Simulation summary

Within r2SCAN+rVV10, the (0001) surface of rhombohedral La₂NBr₂ [#166] is found to have a work function φ of 4.8 eV.
The (210) surface of orthorhombic TaIrSi [#62] was studied in DFT (r2SCAN), where its work function φ equals 4.7 eV.
The (101̄7) surface of rhombohedral Hf₂Mn₃Ir [#166] was studied in DFT (r2SCAN), where its work function φ equals 3.9 eV.
The (001) surface of orthorhombic ZrAu₃ [#59] was studied in DFT (r2SCAN), where its work function φ equals 4.6 eV.
The (110) surface of tetragonal ZrTi₂Ge [#86] was studied in r2SCAN+rVV10, where its work function φ equals 3.6 eV.
Within DFT (r2SCAN), the (221) surface of tetragonal Ni₂AuAl [#123] (no spin) is found to have a work function φ of 4.7 eV.
The (111) surface of tetragonal Gd₄Co₃Ga₁₆ [#123] was studied in DFT (r2SCAN), where its work function φ equals 3.7 eV.
The (10-10) surface of Zr5GeSb3 [P63/mcm] was studied in DFT (r2SCAN), where its work function φ equals 4.1 eV.
The (110) surface of Ta4W [I4/m] was studied in DFT (PBEsol), where its work function φ equals 3.9 eV.
The (111) surface of L12 NbZn₃ [#221] was studied in r2SCAN+rVV10, where its work function φ equals 4.1 eV.
Within DFT (r2SCAN), the (310) surface of tetragonal TaNb₄W₄ [#139] is found to have a work function φ of 3.8 eV.
Within r2SCAN+rVV10, the (0001) surface of In2S [R-3m] is found to have a work function φ of 3.8 eV.